First-principles data

When the band of the Si-O stretch of OH bonded to Si (mixed with the rock of CH3 bonded to C; motion of the slab's own bonds; the higher in wavenumber of 2 such; 2 modes per cell) at the reacting site after the step O-SiMe3* + ZnEt2 → O-ZnEt* + SiMe3Et (earlier: SiMe3(NMe2) binds at O-H and loses NMe2 as HNMe2) on α-cristobalite SiO2(101) with 4.9 single silanols per nm² (1.6 nm² cell) is calculated with r²SCAN+rVV10 (remark: the product may have lower forms), the bond length averaged over the stretching bonds is 1.627 Å, the longitudinal Cartesian force constant between the bonded atoms is 26.5 eV/Å² and the relative contribution of the named vibration to the band is 40 %. When the band of the O-H stretch of OH bonded to Ga (the higher in wavenumber of 2 such; one mode per cell) at the reacting site after the step O-GaMe2* + H2O → O-GaMe(OH)* + CH4 (earlier: GaMe3 binds at O-H and loses Me as CH4) on amorphous InGaZnO4 with 6.9 OH per nm² (1.2 nm² cell) is calculated with r²SCAN+rVV10 (remark: one small patch, and a learned potential made the glass; the product may have lower forms), the bond length averaged over the stretching bonds is 0.963 Å and the longitudinal Cartesian force constant between the bonded atoms is 49.9 eV/Å². When the band of the N-C stretch of CH3 bonded to N (mixed with the C-C stretch of CH3 bonded to C; the lower in wavenumber of 2 such; one mode per cell) at the reacting site before the step N-Hf(NH2)(NEtMe)2* + NH3 → N-Hf(NH2)2(NEtMe)* + HNEtMe (earlier: Hf(NEtMe)4 binds at N-H and loses NEtMe as HNEtMe, then NH3 replaces the grafted group's NEtMe with NH2, releasing HNEtMe) on β-Si3N4(0001) with 6.0 NH2 and 6.0 NH per nm² (1.5 nm² cell) is calculated with r²SCAN+rVV10, the bond length averaged over the stretching bonds is 1.451 Å, the longitudinal Cartesian force constant between the bonded atoms is 19.6 eV/Å² and the relative contribution of the named vibration to the band is 35 %. When the band of the O-H stretch of hydrogen-bonded OH bonded to two Hf (the higher in wavenumber of 2 such; one mode per cell) at the reacting site after the step O-H* + MoF6 → O-MoF5* + HF on hydroxylated (-111)-oriented monoclinic HfO2 surface with 2.3 × 10¹⁴ terminal and 2.3 × 10¹⁴ bridging OH per cm² (A_cell = 1.3 nm²) is calculated with PBEsol (remark: other bonds also changed, which the equation doesn't show; the product may have lower forms), the bond length averaged over the stretching bonds is 0.980 Å. We ran rev-vdW-DF2 on the band of the C-O stretch of O bonded to C and Ir (mixed with the antisymmetric deformation of CH3 bonded to C; C-C stretch of CH bonded to two C; the lower in wavenumber of 2 such; one mode per cell) at the reacting site after the step Si-H* + Ir(acac)3 → Si-Ir(acac)2* + Hacac on 2×1-reconstructed (100) face of silicon with one hydrogen atom chemisorbed on every dimer atom (A_cell = 1.2 nm²) (remark: the product may have lower forms) and found that its bond length averaged over the stretching bonds is 1.291 Å. When the band of the symmetric C-H stretch of CH3 bonded to Pt (2 modes per cell) at the reacting site after the step Pt(MeCp)Me3 → Pt(MeCp)Me2* + Me* on pristine Ir(111) slab (A_cell = 1.0 nm²) is calculated with PBEsol (remark: other bonds also changed, which the equation doesn't show; the product may have lower forms), the bond length averaged over the stretching bonds is 1.103 Å. We ran PBEsol on the band of the Hf-N stretch of N bonded to two C, Hf and Ru (mixed with the skeletal bend at N bonded to two C, Hf and Ru; one mode per cell) at the reacting site after the step Hf(NMe2)4 → Hf(NMe2)3* + NMe2* on Ru(0001), with a quarter layer of O in hcp hollows (2×2) (1.0 nm² cell) (remark: the product may have lower forms) and found that its bond length averaged over the stretching bonds is 2.132 Å.